According to HISS, a Si dangling bond with three O back-bonds and added CH3 near the SiO2 interface on the polar faces of 4H-SiC (4.6 Å into the amorphous SiO2 from interface 1, the Si face, (0001), of 4H-SiC against SiO2) (remark: one site in one model; shallow levels aren't counted; a lower structure may be missing) has a most stable charge state from the VBM to the CBM of 4H-SiC of 0.00 e.